HSE06 run on hafnium zirconium oxide (HfZrO4) in Pc, Ca(i) diffusion, ordered ferroelectric, q = +2 (remark: r2SCAN's barrier changed by +0.34 eV from the smaller supercell to the larger, so it may not be converged in the cell's size) finished: migration barrier E_m in the [1 0 0] direction = 2.10 eV
r2SCAN run on GaP, Mg migration by the vacancy mechanism, zinc-blende, on Ga's site, paired with a vacancy of Ga, charge -4 (remark: The guest and the vacancy have formal charges of one sign, so they may repel, and be kept together only by the definition; In r2SCAN a form with the empty site further from the guest, or the host further rearranged, lies up to 0.3 eV below the lowest compact form; The r2SCAN search in 216 sites also met a path whose top is at only about 1.8 eV; this method missed its lab check) finished: barrier to long-range migration in 3D = 2.13 eV
HSE06 on a learned potential's paths run on gallium aluminum oxide (GaAlO3) in R32, O vacancy migration, ion charge: -2, path: the easiest finished: migration energy barrier = 1.60 eV
r2SCAN run on tungsten sulfide (WS2) in P6_3/mmc, Ge(i) diffusion, bulk 2H, q = +2 (remark: r2SCAN's barrier changed by -0.18 eV from the smaller supercell to the larger, so it may not be converged in the cell's size) finished: migration barrier in the (0 0 1) plane = 1.30 eV
HSE06 run on GeO2 in P3_121, B(i) diffusion, α-quartz, q = +3 (remark: r2SCAN's barrier changed by +0.32 eV from the smaller supercell to the larger, so it may not be converged in the cell's size) finished: migration barrier E_m in the [0 0 1] direction = 0.82 eV
HSE06 on a learned potential's paths run on trigonal Te in P3121, Te migration by the vacancy mechanism, path: the easiest finished: migration energy barrier = 0.31 eV
HSE06 run on Ge, Ni(i) diffusion, q = 0 finished: E_mig for 3D diffusion = 0.31 eV
RPA+ on r2SCAN's orbitals run on Si3N4, Zn(i) diffusion, β-phase, q = 0 (remark: In this method r2SCAN's two structures are level within 0.03 eV, so they probably aren't its own minimum and saddle, and its own barrier may be higher; this method missed its lab check) finished: activation energy for migration along [0 0 1] = 0.01 eV
HSE06 run on zirconium oxide (ZrO2), Zr vacancy migration, monoclinic, q = -4 (remark: not checked against measurements) finished: migration energy for a single jump over the shortest distance (3.35 Å) = 2.12 eV
HSE06 run on magnesium oxide (MgO), Ti–vacancy pair moving on the Mg sublattice, q = 0 finished: E_mig for 3D diffusion = 3.06 eV, energy of the highest saddle point for an impurity jump = 3.06 eV
r2SCAN on a learned potential's paths run on barium aluminum germanide (Ba3AlGe2) in Pnma, Ba(i) diffusion, path: the easiest finished: migration energy barrier = 0.52 eV
r2SCAN run on gallium nitride (GaN), Br(i) diffusion, q = -1 finished: E_mig for 3D diffusion = 1.38 eV
r2SCAN run on SiC, Ar(i) diffusion, 3C, q = 0 (remark: this method missed its lab check) finished: barrier to long-range migration in 3D = 1.81 eV
r2SCAN run on ZrSiO4 in I4_1/amd, F(i) diffusion, zircon-type, q = -1 finished: migration barrier E_m in the [0 0 1] direction = 0.13 eV, activation barrier for 3D migration (upper bound) = 0.38 eV
r2SCAN run on lithium tantalum oxide (LiTaO3) in R3c, Pt(i) diffusion, rhombohedral, q = +2 finished: E_mig for 3D diffusion = 1.43 eV
RPA+ on r2SCAN's orbitals run on indium gallium arsenide (InGaAs2), Pd(i) diffusion, ordered zinc-blende, q = 0 finished: migration barrier in the (0 0 1) plane = 0.21 eV
RPA+ on HSE06's orbitals run on MoS2, Al migration by the interstitial mechanism, bulk 2H, charge +1 (remark: The program warned of gap_may_close; this method missed its lab check) finished: migration barrier in the (0 0 1) plane = 1.32 eV
r2SCAN run on aluminum arsenide (AlAs), Ge(i) diffusion, q = +2 finished: barrier to long-range migration in 3D = 1.60 eV
r2SCAN run on titanium oxide (TiO2) in I4_1/amd, In–vacancy pair moving on the Ti sublattice, anatase, q = -5 (remark: The guest and the vacancy have formal charges of one sign, so they may repel, and be kept together only by the definition) finished: migration barrier E_m in the [0 1 0] direction = 2.11 eV, energy of the highest saddle point for an impurity jump = 1.95 eV, activation barrier for 3D migration (upper bound) = 2.39 eV
HSE06 run on beryllium oxide (BeO), Cu(i) diffusion, wurtzite, q = 0, unpaired electrons: 1 (remark: this method missed its lab check) finished: migration barrier in the (0 0 1) plane = 0.76 eV
r2SCAN on a learned potential's paths run on lanthanum vanadium oxide (LaV3O9) in P2_1/m, La vacancy migration, ion charge: 3, path: the easiest finished: migration energy barrier = 2.51 eV
r2SCAN run on Ga2O3, O migration by the vacancy mechanism, β-phase, charge +2 (remark: not checked against measurements) finished: 2NN hop barrier (d = 2.65 Å) = 1.78 eV
r2SCAN on a learned potential's paths run on LaSiP3 in P21/c, La migration by the vacancy mechanism, charge: 3, path: the easiest finished: migration energy barrier = 1.55 eV
r2SCAN run on hafnium oxide (HfO2), Br(i) diffusion, polar orthorhombic, q = -1 (remark: In r2SCAN a form with the displaced host atom further from the guest, or the host further rearranged, lies up to 0.3 eV below the lowest compact form; this method missed its lab check) finished: activation energy for migration along [0 0 1] = 1.09 eV
r2SCAN run on Si2N2O in Cmc21, F migration by the interstitial mechanism, orthorhombic, charge -1 finished: migration barrier E_m in the [0 0 1] direction = 0.97 eV, E_m in the (1 0 0) plane (upper bound) = 1.99 eV
HSE06 on a learned potential's paths run on lithium tantalum niobium oxide (Li8TaNb7O24) in R3, Li(i) diffusion, ion charge: 1, path: the easiest finished: migration energy barrier = 0.76 eV
HSE06 run on tin oxide (SnO2) in P4_2/mnm, Al–vacancy pair moving on the Sn sublattice, rutile, q = -5 (remark: The guest and the vacancy have formal charges of one sign, so they may repel, and be kept together only by the definition) finished: E_mig for 3D diffusion = 1.89 eV, energy of the highest saddle point for an impurity jump = 1.89 eV
RPA+ on HSE06's orbitals run on GaAs, Be migration by the interstitial mechanism, zinc-blende, charge +2 finished: barrier to long-range migration in 3D = 0.76 eV
HSE06 run on zinc telluride (ZnTe), Mg(i) diffusion, q = +2 finished: E_mig for 3D diffusion = 0.63 eV
r2SCAN on a learned potential's paths run on zinc-blende BeS, S vacancy migration, ion charge: -2, path: the easiest finished: migration energy barrier = 2.43 eV
r2SCAN on a learned potential's paths run on sodium cadmium phosphide (NaCd4P3) in R-3m, Na vacancy migration, ion charge: 1, path: the easiest finished: migration energy barrier = 0.71 eV
RPA+ on HSE06's orbitals run on strontium titanium oxide (SrTiO3), Sr vacancy migration, tetragonal, q = -2 (remark: In 80 sites r2SCAN's value is 4.28 eV, so it may not be converged with the cell's size; r2SCAN's value in the smaller cell, where this and the later corrections are taken, differs from the larger cell's by 0.20 eV; not checked against measurements) finished: 2NN hop barrier (d = 3.91 Å) = 4.22 eV